{"formula": "CaNiOTe", "sg": "P2_1/m", "xc": "r2SCAN", "band gap pressure coefficient [meV/GPa]": -33.6, "calculated change in band gap per unit volumetric strain [eV]": 2.33, "calculated direct-gap volume deformation potential a_V [eV]": 1.25, "d ln M/d ln V": 0.72, "incompressibility K [GPa]": 69.3}